First-principles data

1. reaction AlCpI2* → AlI2* + (Cp)* on Al-terminated γ-TiAl(110): r²SCAN+rVV10//rev-vdW-DF2 (remark: the same calculation in rev-vdW-DF2 missed its lab check; no saddle was found on the path; the slab's lower magnetic state isn't used) ΔE_max of the proposed path vs. adsorbed reactant 0.86 eV, highest energy on the proposed pathway, relative to the vapor-phase reactant -1.02 eV
2. the reaction AlH3(N(CH3)3)* → AlH3* + N(CH3)3* on Co(0001): optB88-vdW//rev-vdW-DF2 (remark: the same calculation in rev-vdW-DF2 missed its lab check; it probably has a faster way to split; no saddle, and the path may rise further) ΔE_max of the proposed path vs. adsorbed reactant 1.58 eV, highest energy on the proposed pathway, relative to the vapor-phase reactant -1.16 eV
3. HCl* → Cl* + H* on Rh(111): r²SCAN+rVV10//rev-vdW-DF2 (remark: the same calculation in rev-vdW-DF2 missed its lab check; no saddle was found on the path; the slab's lower magnetic state isn't used) ΔE_max of the proposed path vs. adsorbed reactant 0.00 eV, highest energy on the proposed pathway, relative to the vapor-phase reactant -0.44 eV
4. MoO₂(HBr)(NH₂)Br* → MoO₂(NH₂)Br* + HBr* on the Mo/N-terminated β-Mo₂N(001) surface: rev-vdW-DF2 (remark: this method missed its lab check; the barrier may be far too high, as the path may not begin at the reactant's lowest pose; no saddle, as the path falls straight to the products) ΔE_max of the proposed path vs. adsorbed reactant 2.82 eV
5. the reaction MoOF2* → MoOF* + F* on Mo(321): RPBE//rev-vdW-DF2 (remark: no saddle was found on the path) ΔE_max of the proposed path vs. adsorbed reactant 0.13 eV
6. elementary step Al(CH₃)₂Cl* → Al(CH₃)₂* + Cl* at the Al/Co-terminated (110) surface of CoAl: RPBE//rev-vdW-DF2 (remark: it probably has a faster way to split; no saddle was found on the path) ΔE_max of the proposed path vs. adsorbed reactant 0.00 eV, highest energy on the proposed pathway, relative to the vapor-phase reactant -0.54 eV
7. decomposition of adsorbed Al(CH₃CH(CH₂)CH₃)I2 to adsorbed AlI₂ and CH₃CH(CH₂)CH₃ on aluminum-terminated Al₃Ta(110): rev-vdW-DF2 (remark: this method missed its lab check; no saddle was found on the path; the top lies below the separated reactants or products) ΔE_max of the proposed path vs. adsorbed reactant 0.29 eV, highest energy on the proposed pathway, relative to the vapor-phase reactant -2.04 eV
8. reaction N2* → 2 N* on Sc/Si-terminated ScSi(010) (axes c < a < b): r²SCAN+rVV10//rev-vdW-DF2 (remark: the same calculation in rev-vdW-DF2 missed its lab check; an earlier saddle may be higher; no saddle was found on the path) ΔE_max of the proposed path vs. adsorbed reactant 0.07 eV, highest energy on the proposed pathway, relative to the vapor-phase reactant -0.66 eV
9. dissociation of adsorbed SiI₂OC(CH₃)(CHC(CH₃)(O)) into adsorbed SiIOC(CH₃)(CHC(CH₃)(O)) and an adsorbed I atom on the Ni/Si-terminated (111) surface of NiSi: rev-vdW-DF2 (remark: this method missed its lab check; no saddle was found on the path) ΔE_max of the proposed path vs. adsorbed reactant 0.20 eV
10. reaction Ru(CH3C(CH)CHC(CH2)CH3)(EtCp)* → Ru(EtCp)* + CH3C(CH)CHC(CH2)CH3* on Ru(10-15): optB88-vdW//rev-vdW-DF2 (remark: the same calculation in rev-vdW-DF2 missed its lab check; no saddle, as the path falls straight to the products) ΔE_max of the proposed path vs. adsorbed reactant 1.21 eV
11. dissociation of adsorbed Mo(N(CH₃)₂)4 into adsorbed Mo(N(CH₃)₂)3 and N(CH₃)₂ on Si-terminated Mo₃Si(110): RPBE//rev-vdW-DF2 (remark: an adsorbed state has a lower form, perhaps behind a barrier; no saddle was found on the path) ΔE_max of the proposed path vs. adsorbed reactant 0.52 eV
12. the reaction SiH2OC(CF3)(CHC(CF3)(O))* → SiHOC(CF3)(CHC(CF3)(O))* + H* on Ir(111): r²SCAN+rVV10//rev-vdW-DF2 (remark: the same calculation in rev-vdW-DF2 missed its lab check; a pose with a barely broken bond is lower; no saddle was found on the path) ΔE_max of the proposed path vs. adsorbed reactant 0.00 eV
13. Si₃H₈* ⟶ SiH₃SiH₂SiH₂* + H* at the Si-terminated (011) facet of IrSi (lattice constants b < a < c): RPBE//rev-vdW-DF2 (remark: it probably has a faster way to split; no saddle was found on the path; the reactant is unbound in this method, so this means little; the top lies below the separated reactants or products) ΔE_max of the proposed path vs. adsorbed reactant -0.02 eV
14. SiH₃_ads → SiH₂_ads + H_ads on silicon-terminated tetragonal WSi₂(112): RPBE//rev-vdW-DF2 (remark: no saddle, as the path falls straight to the products) ΔE_max of the proposed path vs. adsorbed reactant 0.48 eV
15. reaction Ru(Me-amd)2(CO)2* → Ru(Me-amd)2(CO)* + CO* on Ru/Si-terminated CsCl-type RuSi(110), Me-amd: N,N'-dimethylacetamidinate: optB88-vdW//rev-vdW-DF2 (remark: the same calculation in rev-vdW-DF2 missed its lab check; no saddle, as the path falls straight to the products; the top lies below the separated reactants or products) ΔE_max of the proposed path vs. adsorbed reactant -0.03 eV, highest energy on the proposed pathway, relative to the vapor-phase reactant -1.13 eV
16. the reaction AlHCl* → AlCl* + H* on W(110): rev-vdW-DF2 (remark: this method missed its lab check; no saddle, as the path falls straight to the products) ΔE_max of the proposed path vs. adsorbed reactant 0.04 eV
17. the reaction SiF2CH3* → CH3* + SiF2* on Ni-terminated δ-Ni2Si(100) (axes b < a < c): r²SCAN+rVV10//rev-vdW-DF2 (remark: the same calculation in rev-vdW-DF2 missed its lab check; no saddle was found on the path) ΔE_max of the proposed path vs. adsorbed reactant 0.61 eV
18. I loss from SiH₂I₂* to give SiH₂I* and I* on the Si-terminated (210) facet of TiSi (axis convention b < c < a): r²SCAN+rVV10//rev-vdW-DF2 (remark: the same calculation in rev-vdW-DF2 missed its lab check; it probably has a faster way to split; no saddle, as the path falls straight to the products) ΔE_max of the proposed path vs. adsorbed reactant 0.13 eV, highest energy on the proposed pathway, relative to the vapor-phase reactant -1.90 eV
19. reaction ScCp3* → ScCp2* + (Cp)* on Al/Sc-terminated Al3Sc(111): r²SCAN+rVV10//rev-vdW-DF2 (remark: the same calculation in rev-vdW-DF2 missed its lab check; no saddle, as the path falls straight to the products) ΔE_max of the proposed path vs. adsorbed reactant 0.10 eV, highest energy on the proposed pathway, relative to the vapor-phase reactant -1.38 eV
20. reaction Mo(CH3NCH2)(N(CH3)2)3* → Mo(N(CH3)2)3* + CH3NCH2* on Si-terminated hexagonal MoSi2(10-11): optB88-vdW//rev-vdW-DF2 (remark: the same calculation in rev-vdW-DF2 missed its lab check; no saddle, as the path falls straight to the products) ΔE_max of the proposed path vs. adsorbed reactant 0.06 eV
21. scission of surface-bound Al(CH₂CHCH₂)(C₂H₅) into surface-bound Al(C₂H₅) and CH₂CHCH₂ on the Al/Ni termination of NiAl(110): rev-vdW-DF2 (remark: this method missed its lab check; no saddle was found on the path) ΔE_max of the proposed path vs. adsorbed reactant 0.24 eV
22. reaction SiCH2CHCH2* → CH2CHCH2* + Si* on Si-terminated MnP-type RhSi(011) (axes b < a < c): optB88-vdW//rev-vdW-DF2 (remark: the same calculation in rev-vdW-DF2 missed its lab check; no saddle was found on the path) ΔE_max of the proposed path vs. adsorbed reactant 0.24 eV
23. elementary step SiH₂I₂* → SiHI₂* + H* at the Co/Si-terminated (110) surface of CoSi₂: RPBE//rev-vdW-DF2 (remark: it probably has a faster way to split; no saddle was found on the path) ΔE_max of the proposed path vs. adsorbed reactant 0.06 eV, highest energy on the proposed pathway, relative to the vapor-phase reactant 0.09 eV
24. the reaction SiClI* → SiCl* + I* on Si-terminated NiSi2(111): r²SCAN+rVV10//rev-vdW-DF2 (remark: the same calculation in rev-vdW-DF2 missed its lab check; no saddle, as the path falls straight to the products; the top lies below the separated reactants or products) ΔE_max of the proposed path vs. adsorbed reactant -0.09 eV
25. the reaction Al(C2H5)(hfac)* → Al(C2H5)* + hfac* on Al-terminated θ-CuAl2(001), hfac: hexafluoroacetylacetonate: rev-vdW-DF2 (remark: this method missed its lab check; no saddle was found on the path) ΔE_max of the proposed path vs. adsorbed reactant 1.25 eV
26. reaction Ti(NH2)CpCl3* → Ti(HCl)Cp(NH)Cl2* on N/Ti-terminated TiN(100): RPBE//rev-vdW-DF2 (remark: no saddle, and the path may rise further; a reactant or product has no intact minimum) ΔE_max of the proposed path vs. adsorbed reactant 2.39 eV
27. elementary step O₃* + * → O₂* + O* on Ni(111): optB88-vdW//rev-vdW-DF2 (remark: the same calculation in rev-vdW-DF2 missed its lab check; a stray imaginary mode, so a lower structure may lie near; it probably has a faster way to split; no saddle, as the path falls straight to the products) ΔE_max of the proposed path vs. adsorbed reactant 0.49 eV
28. the reaction Rh(CH3CH(CH2)CH3)F2* → RhF2* + CH3CH(CH2)CH3* on Al/Rh-terminated RhAl(110): RPBE//rev-vdW-DF2 (remark: no saddle, as the path falls straight to the products) ΔE_max of the proposed path vs. adsorbed reactant 1.38 eV
29. reaction Ti(CH3CH(CH3)O)* → Ti* + CH3CH(CH3)O* on Si-terminated C54-TiSi2(111): r²SCAN+rVV10//rev-vdW-DF2 (remark: the same calculation in rev-vdW-DF2 missed its lab check; no saddle was found on the path) ΔE_max of the proposed path vs. adsorbed reactant 1.21 eV
30. the reaction Co(CH2CHCH2)* → Co* + CH2CHCH2* on Co/Si-terminated CoSi(100) precovered with 8.5 SiCl per nm², 1.17 nm² cell: r²SCAN+rVV10//rev-vdW-DF2 (remark: the same calculation in rev-vdW-DF2 missed its lab check on clean surfaces' barriers; the search may have missed a lower arrangement of the layer; a lower path may have been missed; no saddle, and the path may rise further; the slab's lower magnetic state isn't used) ΔE_max of the proposed path vs. adsorbed reactant 0.73 eV
31. cleavage of bromine from surface-bound SiH₂Br, with SiH₂ and Br both staying adsorbed, on NbSi₂(10-12) terminated by silicon: r²SCAN+rVV10//rev-vdW-DF2 (remark: the same calculation in rev-vdW-DF2 missed its lab check; no saddle, as the path falls straight to the products) ΔE_max of the proposed path vs. adsorbed reactant 0.26 eV
32. dissociation of adsorbed AlH(CH₃)₂ into adsorbed AlH(CH₃) and CH₃ on the Al-terminated Al₃Ti(110) surface: RPBE//rev-vdW-DF2 (remark: no saddle was found on the path) ΔE_max of the proposed path vs. adsorbed reactant 0.00 eV, highest energy on the proposed pathway, relative to the vapor-phase reactant -0.81 eV